First-principles data

Q: What does HSE06 give for the (10-10) surface of MgCd3Zn2S6 (P31m) (6.0 Å film)?
A: The electron affinity is 3.42 eV.

Task: estimate the PBEsol result for a (010) slab of HgSSe$_{2}$Zn$_{2}$ (No. 8) (slab thickness = 4.0 Å).
Answer: electron affinity 3.78 eV

Task: estimate the r²SCAN result for a (0001) slab of ilmenite O$_{3}$SnZn (slab thickness = 4.7 Å).
Answer: electron affinity 3.77 eV

Task: estimate the HSE06 result for the (001) surface of Mg2SiO4 (Fddd) (5.4 Å film).
Answer: electron affinity 3.00 eV

Q: What does PBEsol give for a (100) slab of stannite CdCu$_{2}$SiTe$_{4}$ (slab thickness = 15.2 Å)?
A: The electron affinity is 4.61 eV.

Task: estimate the HISS result for a (110) slab of CoK$_{2}$Pd$_{2}$S$_{4}$ (No. 69) (slab thickness = 10.5 Å) (remark: doubtful: this k-mesh is coarse for a metal).
Answer: electron affinity 3.40 eV

Task: estimate the r²SCAN result for the (010) surface of InGaBP3 (Cm) (9.1 Å film).
Answer: electron affinity 4.21 eV

Task: estimate the LDA result for a (001) slab of AuI$_{4}$K$_{5}$ (No. 139) (slab thickness = 17.3 Å).
Answer: electron affinity 2.39 eV

Q: What does HSE06 give for the (010) surface of In2Ga2P3As (Cm) (4.0 Å film)?
A: The electron affinity is 3.45 eV.

Task: estimate the HISS result for an atomically thin sheet of ordered W$_{0.5}$Mo$_{0.5}$SeTe.
Answer: electron affinity 3.72 eV

Task: estimate the PBEsol result for the (100) surface of BaHgAsF (P4/nmm) (6.7 Å film).
Answer: electron affinity 3.31 eV

Task: estimate the HSEsol result for a (110) slab of Mg$_{2}$N$_{3}$Ta (No. 15) (slab thickness = 5.0 Å).
Answer: electron affinity 2.22 eV

Task: estimate the WC result for the (010) surface of MgPb2SnSe4 (C2/m) (4.2 Å film).
Answer: electron affinity 3.05 eV

Task: estimate the HSEsol result for a (110)-cut slab of CFLaN$_{2}$ (approximately 13 Å thick, indexed in the ordered unit cell, with Cl on the outermost F sites).
Answer: electron affinity 2.94 eV

Task: estimate the PBEsol result for a (100) slab of In$_{2}$O$_{3}$Ti (No. 62) (slab thickness = 17.9 Å).
Answer: electron affinity 3.58 eV

Task: estimate the PBEsol+D3(BJ) result for an atomically thin sheet of Bi$_{2}$S$_{2}$Se (No. 166) (1-layer).
Answer: electron affinity 5.19 eV

Task: estimate the BLYP result for a (001) slab of NbO$_{4}$Rh (No. 13) (slab thickness = 12.8 Å).
Answer: electron affinity 5.39 eV

Task: estimate the HSE06 result for a (110) slab of Se$_{3}$Ta$_{2}$ (No. 11) (slab thickness = 11.9 Å) (remark: doubtful: this k-mesh is coarse for a metal).
Answer: electron affinity 3.31 eV

Task: estimate the optB86b-vdW result for an atomically thin sheet of HfPtSe$_{6}$Zr (No. 8) (1-layer).
Answer: electron affinity 4.86 eV

Q: What does r2SCAN+D3(BJ)-ATM give for a (100) slab of CuOSSc (No. 129) (slab thickness = 7.2 Å) (remark: doubtful: the cells may differ in a second way, such as a distortion that only some of them made, so their differences needn't come from the stated change)?
A: The electron affinity is 2.30 eV.

Task: estimate the HISS result for a (100) slab of ordered Cd$_{0.8}$Hg$_{0.2}$S$_{0.2}$Se$_{0.8}$ (No. 44) (slab thickness = 4.3 Å).
Answer: electron affinity 3.73 eV

Task: estimate the HSE12 result for a sheet of AlB3N2P2 (Cm) (2 layers) (remark: doubtful).
Answer: electron affinity 3.35 eV

Q: What does optB86b-vdW give for a (100) slab of AcHO$_{2}$ (No. 4) (slab thickness = 8.5 Å)?
A: The electron affinity is 1.85 eV.

Task: estimate the r²SCAN result for a (11-20) slab of Cl$_{2}$FrK (No. 166) (slab thickness = 7.0 Å).
Answer: electron affinity 1.13 eV

Q: What does r2SCAN+rVV10 give for an atomically thin sheet of Hf$_{2}$S$_{4}$Se$_{2}$Zr?
A: The electron affinity is 5.10 eV.

Q: What does HISS+SOC give for a sheet of Al2Te5 (C2/m) (1 layer)?
A: The electron affinity is 3.49 eV.

Task: estimate the N12-SX result for $\mathrm{S_{P}}$[0] in a sheet of AuPS$_{2}$ (32 atoms per supercell).
Answer: electron affinity 5.29 eV

Experimentally, GeTe (R3m) has an electron affinity of 4.2 eV (2e+20 carriers per cm³, from Al-Al2O3-GeTe junction, tunnelling).
Q: What does vdW-DF-C09 give for an atomically thin sheet of GeTe (No. 156) (1-layer) (remark: doubtful)?
A: The electron affinity is 3.53 eV.

Task: estimate the r²SCAN result for a (010) slab of BrO$_{2}$SrTl (No. 11) (slab thickness = 8.7 Å).
Answer: electron affinity 3.31 eV

Task: estimate the PBEsol+D3 result for a (110) slab of ordered BeSe$_{0.5}$Te$_{0.5}$ (No. 122) (slab thickness = 5.7 Å).
Answer: electron affinity 4.36 eV

Task: estimate the r2SCAN+rVV10 result for a (010) slab of BiGaO$_{3}$ (No. 26) (slab thickness = 17.6 Å).
Answer: electron affinity 3.72 eV

Task: estimate the r²SCAN result for a (10-10) slab of As$_{2}$La$_{2}$Pt (No. 194) (slab thickness = 3.8 Å).
Answer: electron affinity 2.63 eV